At the r²SCAN with half a core hole level, an O atom (neighbours Ga at 1.96 Å (which has 4 O), In at 2.09 Å (5 O), In at 2.17 Å (5 O), Zn at 2.25 Å (5 O); 1.8 Å from the defect) at an O vacancy (charge +2; the missing O was bonded to 2 In and 1 Ga; nearest metals In at 2.0 Å, Ga at 2.1 Å, Ga at 2.5 Å, In at 2.7 Å and Ga at 3.3 Å) in InGaZnO₄ quenched into the amorphous state at 3 K ps⁻¹ (spectrum broadened by 1 eV, photon energies calibrated using the experimental ZnO peak) (remark: such values missed their lab check; a learned potential made the glass) shows a photon energy at which the O K-edge absorption cross section first reaches 0.25 Mb of 531.76 eV, an intensity-weighted mean energy of the O K-edge absorption (528–548 eV) of 538.68 eV, an O K-edge XAS peak position (1st of 2 peaks) of 533.5 eV and a position of the 2nd of 2 oxygen K-edge absorption peaks of 541.0 eV.
At the r²SCAN with half a core hole level, an O atom (neighbours Ga at 1.90 Å (which has 3 O), In at 2.15 Å (6 O), In at 2.20 Å (5 O); 3.25 Å from the defect) at an O vacancy (charge 0; the missing O was bonded to 2 Ga and 1 Zn; nearest metals Ga at 1.6 Å, Ga at 1.7 Å, Zn at 2.7 Å, Ga at 3.4 Å and Zn at 3.5 Å) in a-InGaZnO (In:Ga:Zn = 2:3:1) (spectrum broadened by 1 eV, photon energies calibrated using the experimental ZnO peak) (remark: such values missed their lab check; a learned potential made the glass) shows a photon energy at which the O K-edge absorption cross section first reaches 0.25 Mb of 531.27 eV, an intensity-weighted mean energy of the O K-edge absorption (528–548 eV) of 538.36 eV, an O K-edge XAS peak position (1st of 3 peaks) of 533.3 eV, a position of the 2nd of 3 oxygen K-edge absorption peaks of 536.5 eV and a hν at O K-edge XAS peak 3 of 3 of 542.4 eV.
At the LAK with a full core hole on r²SCAN geometries level, an O atom (neighbours Ga at 1.90 Å (which has 5 O), In at 2.15 Å (6 O), Zn at 2.20 Å (5 O), In at 2.27 Å (5 O)) in a-InGaZnO (In:Ga:Zn = 3:2:1) (melt-quench model no. 3, without defects, 1 eV smearing, energy calibration from the experimental ZnO peak position) (remark: such values missed their lab check; a learned potential made the glass) shows a photon energy at which the O K-edge absorption cross section first reaches 0.25 Mb of 531.99 eV, an intensity-weighted mean energy of the O K-edge absorption (528–548 eV) of 538.53 eV, an O K-edge XAS peak position (1st of 4 peaks) of 534.1 eV, a position of the 2nd of 4 oxygen K-edge absorption peaks of 538.4 eV, a hν at O K-edge XAS peak 3 of 4 of 541.4 eV and a position of the 4th of 4 absorption peaks at the O K edge of 544.9 eV.
According to r²SCAN with half a core hole, an O atom (neighbours Zn at 1.89 Å (which has 4 O), Zn at 1.97 Å (4 O), Zn at 1.98 Å (4 O), Zn at 2.05 Å (4 O)) in amorphous In-Zn oxide (In:Zn = 1:5) (defect-free, quenched sample 5, 1 eV broadening, energy scale calibrated to ZnO's measured peak) (remark: such values missed their lab check; a learned potential made the glass) has a photon energy at which the O K-edge absorption cross section first reaches 0.25 Mb of 532.03 eV, an intensity-weighted mean energy of the O K-edge absorption (528–548 eV) of 538.83 eV, an O K-edge XAS peak position (1st of 2 peaks) of 534.8 eV and a position of the 2nd of 2 oxygen K-edge absorption peaks of 536.6 eV.
At the r²SCAN with half a core hole level, the mean spectrum of 8 random O atoms in amorphous In-Ga-O with In:Ga = 1:5 (melt-quench model no. 3, without defects, 1 eV smearing, energy calibration from the experimental ZnO peak position) (remark: such values missed their lab check; a learned potential made the glass) shows a photon energy at which the O K-edge absorption cross section first reaches 0.25 Mb of 532.67 eV, an intensity-weighted mean energy of the O K-edge absorption (528–548 eV) of 539.20 eV, an O K-edge XAS peak position (1st of 2 peaks) of 535.0 eV and a position of the 2nd of 2 oxygen K-edge absorption peaks of 539.5 eV.